DFT-HSE06 predicts that CoB in Cmcm has a near-Fermi-level density of states (DOS, window half-width ≈ 0.4 eV) of 0.184 states/eV per atom.

DFT-PBEsol gives Mg_Pt⁰ in intermetallic MgPtPdAg in Pmmm (32-atom supercell) a near-Fermi-level density of states (DOS, window half-width ≈ 0.4 eV) of 0.348 states/eV per atom.

r2SCAN+SOC predicts that Hf_Au in A15 AuTa3 (1 in every 8 substituted) has a near-Fermi-level density of states (DOS, window half-width ≈ 0.4 eV) of 0.964 states/eV per atom.

SCAN+rVV10 gives C_i⁰ in intermetallic Au3In4Sn2 in I-4m2 (45-atom supercell) a near-Fermi-level density of states (DOS, window half-width ≈ 0.4 eV) of 0.324 states/eV per atom.

DFT-HSE06 gives niobium ruthenium phosphide (NbRuP) in Pnma a near-Fermi-level density of states (DOS, window half-width ≈ 0.4 eV) of 0.233 states/eV per atom.

DFT-r2SCAN predicts that intermetallic Sc14Hf14Ir19Pd2 in P1 (far configuration) has a near-Fermi-level density of states (DOS, window half-width ≈ 0.4 eV) of 0.365 states/eV per atom.

r2SCAN+rVV10 predicts that Co_Mn in intermetallic MnRh2Ga in Fm-3m (1 in every 8 substituted) has a near-Fermi-level density of states (DOS, window half-width ≈ 0.4 eV) of 0.479 states/eV per atom, a spin polarisation in the vicinity of the Fermi level of 49.06 %, a total spin moment ms of the cell of 34.85 μ_B and a maximum spin magnetic moment on a single atom of 3.857 μ_B.

DFT-HSE06 predicts that Nb substituting for Pd in kotulskite (PdTe) in P63/mmc (1 in 16) has a near-Fermi-level density of states (DOS, window half-width ≈ 0.4 eV) of 0.482 states/eV per atom.

DFT-PBEsol gives intermetallic GdAgCu4 in F-43m a near-Fermi-level density of states (DOS, window half-width ≈ 0.4 eV) of 0.501 states/eV per atom, a spin polarisation in the vicinity of the Fermi level of -10.77 % and a maximum spin magnetic moment on a single atom of 7.014 μ_B.

DFT-HSE06 predicts that Pd substituting for Zr in Zr3O in R-3c (1 in 24) has a near-Fermi-level density of states (DOS, window half-width ≈ 0.4 eV) of 0.424 states/eV per atom.

DFT-PBEsol predicts that a neutral B interstitial in USiSe in I4/mmm (30-atom cell) has a near-Fermi-level density of states (DOS, window half-width ≈ 0.4 eV) of 1.675 states/eV per atom, a spin polarisation in the vicinity of the Fermi level of 61.64 %, a total spin moment ms of the cell of 17.42 μ_B and a maximum spin magnetic moment on a single atom of 1.563 μ_B.

BEEF-vdW predicts that Zn substituting for Ga in CaPd2Ga3 in P6/mmm (1 in 18) has a near-Fermi-level density of states (DOS, window half-width ≈ 0.4 eV) of 0.437 states/eV per atom.